rev-vdW-DF2//r2SCAN+rVV10 run on α-cristobalite SiO2(101) with 4.9 single silanols per nm², reaction Ta-O-H* + InMe3 → Ta-O-InMe2* + CH4 (next cycle's ligand exchange; following O-H* + TaCl5 → O-TaCl4* + HCl and then O-TaCl4* + H2O → O-TaCl3(OH)* + HCl and then O-TaCl3(OH)* + H2O → O-TaCl2(OH)2* + HCl and then O-TaCl2(OH)2* + H2O → O-TaCl(OH)3* + HCl and then O-TaCl(OH)3* + H2O → O-Ta(OH)4* + HCl; the grafted Ta is bonded to one O and one OH of the surface), 1.63 nm² cell (remark: r2SCAN+rVV10 missed its lab check on barriers) finished: forward barrier from the adsorbed state = 0.25 eV, relative energy of the TS (separated reactants = 0) = -0.63 eV, back-reaction barrier from the surface-bound products = 1.44 eV
RPBE//r2SCAN+rVV10 run on Ge(111) whose top-layer Ge atoms each carry one H, etch step (*Ge)3Ge(OCH3) + HCl(g) → (*Ge)2GeCl(OCH3) + *GeH (HCl breaking the Ge-Ge back bond), in-plane supercell area: 1.25 nm2 (remark: r2SCAN+rVV10 missed its lab check on barriers) finished: activation energy Ea, referenced to the adsorbed state = 2.09 eV, transition-state energy vs. reactants at infinite separation = 1.97 eV, activation barrier in the reverse direction = 1.21 eV